First-principles data

TiSi [Cmmm], (100) surface, 5.5 Å film; r2SCAN (remark: doubtful: it includes the strain energy of another functional's geometry); surface energy 1.7 J/m2
BiSbTa2Se8, sheet; HSEsol (remark: doubtful: the step to a band edge, which was taken from another method's bands, may not hold here); calculated band gap 0.0 eV
Al6PAs5 [Pm], Mg substituting for Al (site 5 of 6), 1 in 12; PBE+D3(BJ); calculated widest gap near the Fermi level 1.299 eV; calculated gap between filled and empty levels 0.000 eV
Al$_8$WTi$_3$ [Amm2, #38], neutral point defect $\mathrm{Al_{Ti}}$ (site 3 of 3), 36-atom cell; PBEsol; density of states within about 0.4 eV of the Fermi level 0.522 states/eV per atom
GaScMgO$_4$ [R3m, #160], (11$\bar{2}$0)-oriented surface, 8.2 Å film; LDA (remark: doubtful: the cells may differ in a second way, such as a distortion that only some of them made, so their differences needn't come from the stated change); electron affinity 3.0 eV
stishovite (SiO$_2$), (001)-oriented surface, 6.7 Å film; PBE; electron affinity 4.6 eV [lab value: SiO2 (phase not stated): electron affinity = 0.9 eV]
TiZrHfPb$_3$O$_9$ [P3m1, #156]; PBEsol; formation energy -2.5 eV/atom
Be12Ta [C2/m], neutral Ta-on-Be antisite (14-fold site), 26-atom cell; revPBE; density of states within about 0.4 eV of the Fermi level 0.184 states/eV per atom
Ge$_4$H, ultrathin sheet; MS2; electron affinity 4.1 eV
CuAuNa$_4$P$_2$ [C2/m, #12], neutral point defect $\mathrm{v_{P}}$, 32-atom cell, from the pure elements; PBE; formation energy 2.5 eV
TaVC$_2$ [R$\bar{3}$m, #166], point defect $\mathrm{W_{V}}$, 14.3% W; PBE+rVV10L; density of states within about 0.4 eV of the Fermi level 0.406 states/eV per atom
Cu$_3$In$_2$YO$_6$ [C2/m, #12], (010)-oriented surface, 10.1 Å film; PBE (remark: doubtful: it includes the strain energy of another functional's geometry); surface energy 0.8 J/m2